compound  system  functional  remark  result
vapor-phase ligand metathesis of SnH(CH3)3 with AlH3 giving SnH2(CH3)2 and AlH2(CH3)  -  ωB97M-V//ωB97X-D3(BJ)  not checked against measurements  reaction enthalpy ΔH_r (298 K) -21.2 kJ/mol; ΔG_rxn (100 °C, 1 bar) -30.0 kJ/mol; ΔG_rxn (200 °C, 1 bar) -32.3 kJ/mol; ΔG_rxn (300 °C, 1 bar) -34.6 kJ/mol; ΔG_rxn (400 °C, 1 bar) -37.0 kJ/mol
gas-phase abstraction reaction of GeCl2 with SiCl3 to give GeCl and SiCl4  -  CCSD(T)//ωB97X-D3(BJ)  -  reaction enthalpy ΔH_r (298 K) -56.1 kJ/mol
gas-phase reaction WH2(O)F2 + H2 → WH3(O)F + HF  -  ωB97M-V//ωB97X-D3(BJ)  this method missed its lab check on transition metals' reaction enthalpies  reaction enthalpy ΔH_r (298 K) 79.2 kJ/mol; ΔG_rxn (100 °C, 1 bar) 70.9 kJ/mol; ΔG_rxn (200 °C, 1 bar) 69.0 kJ/mol; ΔG_rxn (300 °C, 1 bar) 67.3 kJ/mol; ΔG_rxn (400 °C, 1 bar) 65.7 kJ/mol
vapor-phase ligand metathesis of GeCl(CH3)3 with Al(CH3)3 giving Ge(CH3)4 and Al(CH3)2Cl  -  r²SCAN-D4//ωB97X-D3(BJ)  not checked against measurements  reaction enthalpy ΔH_r (298 K) -65.6 kJ/mol
vapor-phase ligand metathesis of Pt(CH2CHCH2)2 with AlH3 giving PtH(CH2CHCH2) and AlH2(CH2CHCH2)  -  CCSD(T)//ωB97X-D3(BJ)  not checked against measurements  reaction enthalpy ΔH_r (298 K) 95.8 kJ/mol
gas-phase protolysis MoCp2Cl2 + HCOOH → Mo(HCOO)Cp2Cl + HCl  -  ωB97M-V//ωB97X-D3(BJ)  this method missed its lab check on transition metals' reaction enthalpies  reaction enthalpy ΔH_r (298 K) 21.7 kJ/mol; ΔG_rxn (100 °C, 1 bar) 34.3 kJ/mol; ΔG_rxn (200 °C, 1 bar) 37.7 kJ/mol; ΔG_rxn (300 °C, 1 bar) 40.9 kJ/mol; ΔG_rxn (400 °C, 1 bar) 44.1 kJ/mol
gas-phase abstraction SiH(N(CH3)2)3 + O → Si(N(CH3)2)3 + OH  -  PW6B95-D3(BJ)//ωB97X-D3(BJ)  -  reaction enthalpy ΔH_r (298 K) -39.2 kJ/mol
the gas-phase protolysis Ru(EtCp)(dmpd) + HI → Ru(dmpd)I + EtCpH  EtCpH: 1-ethylcyclopentadiene, dmpd: 2,4-dimethylpentadienyl  PW6B95-D3(BJ)//ωB97X-D3(BJ)  the same calculation in ωB97M-V missed its lab check on transition metals' reaction enthalpies  reaction enthalpy ΔH_r (298 K) 124.2 kJ/mol
vapor-phase ligand metathesis of Ti(CH3)2F2 with Al(CH3)3 giving Ti(CH3)3F and Al(CH3)2F  -  ωB97M-V//ωB97X-D3(BJ)  not checked against measurements  reaction enthalpy ΔH_r (298 K) 20.5 kJ/mol; ΔG_rxn (100 °C, 1 bar) 14.2 kJ/mol; ΔG_rxn (200 °C, 1 bar) 12.7 kJ/mol; ΔG_rxn (300 °C, 1 bar) 11.2 kJ/mol; ΔG_rxn (400 °C, 1 bar) 9.8 kJ/mol
the gas-phase ligand exchange TaI5 + GeH4 → TaHI4 + GeH3I  -  r²SCAN-D4//ωB97X-D3(BJ)  not checked against measurements  reaction enthalpy ΔH_r (298 K) 21.4 kJ/mol
gas-phase ligand exchange PtH(CH3)2Cp + BH3 → PtH2(CH3)Cp + BH2CH3  -  r²SCAN-D4//ωB97X-D3(BJ)  not checked against measurements  reaction enthalpy ΔH_r (298 K) -79.2 kJ/mol
vapor-phase ligand metathesis of Ta(CH3O)2(CH3)3 with Al(CH3)3 giving Ta(CH3O)(CH3)4 and Al(CH3O)(CH3)2  -  CCSD(T)//ωB97X-D3(BJ)  not checked against measurements  reaction enthalpy ΔH_r (298 K) 59.6 kJ/mol
vapor-phase ligand metathesis of InF3 with BBr3 giving InBrF2 and BBr2F  -  ωB97M-V//ωB97X-D3(BJ)  not checked against measurements  reaction enthalpy ΔH_r (298 K) -152.9 kJ/mol; ΔG_rxn (100 °C, 1 bar) -158.6 kJ/mol; ΔG_rxn (200 °C, 1 bar) -159.9 kJ/mol; ΔG_rxn (300 °C, 1 bar) -161.2 kJ/mol; ΔG_rxn (400 °C, 1 bar) -162.4 kJ/mol
the gas-phase reaction Hf(CH3O)(MeCp)2(CH3) + SiH(NH2)3 → HfH(MeCp)2(CH3) + Si(NH2)3(OCH3)  second reactant: a molecular model of a hydride on nitride; surface modeled: silicon nitride  PW6B95-D3(BJ)//ωB97X-D3(BJ)  not checked against measurements  reaction enthalpy ΔH_r (298 K) 34.1 kJ/mol
gas-phase reaction CH2CNCCH → CHCNC + CH2  -  rev-vdW-DF2//PBE0-D3(BJ)  not checked against measurements  heat of reaction, ΔH, at 298 K 424.6 kJ/mol
gas-phase reaction MoO(CH3O)Cl3 + CH3OH → MoO(CH3O)2Cl2 + HCl  -  ωB97M-V//ωB97X-D3(BJ)  this method missed its lab check on transition metals' reaction enthalpies  reaction enthalpy ΔH_r (298 K) -29.9 kJ/mol; ΔG_rxn (100 °C, 1 bar) -17.9 kJ/mol; ΔG_rxn (200 °C, 1 bar) -14.8 kJ/mol; ΔG_rxn (300 °C, 1 bar) -11.7 kJ/mol; ΔG_rxn (400 °C, 1 bar) -8.8 kJ/mol
vapor-phase ligand metathesis of ScBr3 with GeH4 giving ScHBr2 and GeH3Br  -  PBE0-D3(BJ)//ωB97X-D3(BJ)  not checked against measurements  reaction enthalpy ΔH_r (298 K) 149.0 kJ/mol
gas-phase ligand exchange MoCp(CO)2(NO) + Al(CH3)3 → Mo(CH3)(CO)2(NO) + Al(CH3)2Cp  -  r²SCAN-D4//ωB97X-D3(BJ)  not checked against measurements  reaction enthalpy ΔH_r (298 K) 217.3 kJ/mol
the gas-phase protolysis Al(CH3)2(NH2) + NH3 → Al(CH3)(NH2)2 + CH4  -  PBE0-D3(BJ)//ωB97X-D3(BJ)  -  reaction enthalpy ΔH_r (298 K) -86.1 kJ/mol
gas-phase oxidative addition MoHCp(CO)2 + HCl → MoH2CpCl(CO)2  -  CCSD(T)//ωB97X-D3(BJ)  the same calculation in ωB97M-V missed its lab check on transition metals' reaction enthalpies  reaction enthalpy ΔH_r (298 K) -132.2 kJ/mol
insertion channel of the gas-phase SiHCl + WOF4 reaction leading to WO(SiHClF)F3  -  PBE0-D3(BJ)//ωB97X-D3(BJ)  the same calculation in ωB97M-V missed its lab check on transition metals' reaction enthalpies  reaction enthalpy ΔH_r (298 K) -202.2 kJ/mol
the gas-phase abstraction Co(acac)2 + NH2 → Co(CH3C(O)CHC(CH2)O)(acac) + NH3  acac: acetylacetonate  ωB97M-V//ωB97X-D3(BJ)  this method missed its lab check on transition metals' reaction enthalpies  reaction enthalpy ΔH_r (298 K) -53.1 kJ/mol; ΔG_rxn (100 °C, 1 bar) -53.9 kJ/mol; ΔG_rxn (200 °C, 1 bar) -54.4 kJ/mol; ΔG_rxn (300 °C, 1 bar) -55.0 kJ/mol; ΔG_rxn (400 °C, 1 bar) -55.6 kJ/mol
gas-phase reaction HfCl4 + CH3SH → Hf(CH3S)Cl3 + HCl  -  ωB97M-V//ωB97X-D3(BJ)  this method missed its lab check on transition metals' reaction enthalpies  reaction enthalpy ΔH_r (298 K) 65.7 kJ/mol; ΔG_rxn (100 °C, 1 bar) 68.0 kJ/mol; ΔG_rxn (200 °C, 1 bar) 68.9 kJ/mol; ΔG_rxn (300 °C, 1 bar) 69.6 kJ/mol; ΔG_rxn (400 °C, 1 bar) 70.4 kJ/mol
gas-phase reaction Cu(acac) + SiH4 → CuH(SiH3)(acac)  acac: acetylacetonate  PBE0-D3(BJ)//ωB97X-D3(BJ)  the same calculation in ωB97M-V missed its lab check on transition metals' reaction enthalpies; a species has a lower, rearranged form; a species is a high-lying triplet, not what would really form  reaction enthalpy ΔH_r (298 K) 171.5 kJ/mol
ligand exchange Ti(N(CH3)2)4(g) + SiH2I2(g) → Ti(N(CH3)2)3I(g) + SiH2IN(CH3)2(g)  -  ωB97M-V//ωB97X-D3(BJ)  not checked against measurements  reaction enthalpy ΔH_r (298 K) -99.9 kJ/mol; ΔG_rxn (100 °C, 1 bar) -98.2 kJ/mol; ΔG_rxn (200 °C, 1 bar) -98.0 kJ/mol; ΔG_rxn (300 °C, 1 bar) -97.8 kJ/mol; ΔG_rxn (400 °C, 1 bar) -97.6 kJ/mol
the gas-phase protolysis Sn(CH3)4 + N2H4 → Sn(NH2NH)(CH3)3 + CH4  -  PBE0-D3(BJ)//ωB97X-D3(BJ)  -  reaction enthalpy ΔH_r (298 K) -19.8 kJ/mol
vapor-phase ligand metathesis of TaH3Br2 with SiH4 giving TaH4Br and SiH3Br  -  CCSD(T)//ωB97X-D3(BJ)  not checked against measurements  reaction enthalpy ΔH_r (298 K) 134.2 kJ/mol
gas-phase HBr activation by Pt(CH3)2 through oxidative addition to yield PtH(CH3)2Br  -  r²SCAN-D4//ωB97X-D3(BJ)  the same calculation in ωB97M-V missed its lab check on transition metals' reaction enthalpies; the path may end in a higher isomer of the product  reaction enthalpy ΔH_r (298 K) -128.3 kJ/mol
gas-phase silylation Ti(CH3)2Cp2 + Si2H6 → Ti(SiH3)(CH3)Cp2 + SiH3CH3  -  r²SCAN-D4//ωB97X-D3(BJ)  not checked against measurements  reaction enthalpy ΔH_r (298 K) -49.2 kJ/mol
gas-phase ligand exchange MoO2(acac)2 + BH3 → MoH(O)2(acac) + BH2OC(CH3)(CHC(CH3)(O))  acac: acetylacetonate  PBE0-D3(BJ)//ωB97X-D3(BJ)  not checked against measurements  reaction enthalpy ΔH_r (298 K) -71.3 kJ/mol
gas-phase reaction Rh(C2H4)2(acac) + CH3OH → RhH(C2H4)2(CH3O)(acac)  acac: acetylacetonate  r²SCAN-D4//ωB97X-D3(BJ)  the same calculation in ωB97M-V missed its lab check on transition metals' reaction enthalpies  reaction enthalpy ΔH_r (298 K) 64.8 kJ/mol
the gas-phase oxygen transfer IrCp + N2O → IrOCp + N2  -  r²SCAN-D4//ωB97X-D3(BJ)  the same calculation in ωB97M-V missed its lab check on transition metals' reaction enthalpies; strong spin-orbit coupling is left out  reaction enthalpy ΔH_r (298 K) -463.1 kJ/mol